We ran HSE06+D3(BJ) on the C<sub>In</sub> defect (site 2 of 2) in γ-indium monoselenide (substituted fraction x = 1/14) and found that its calculated largest spacing between adjacent energy levels near the Fermi level is 0.738 eV and its calculated E<sub>gap</sub> (HOMO-LUMO) is 0.000 eV. As measured, undoped InSe (γ, R3m) has a band gap of 1.29 eV.
We ran r2SCAN meta-GGA on the (110) surface of Fe4ZnGa (C2/m) (3.5 Å film) and found that its work function is 3.75 eV.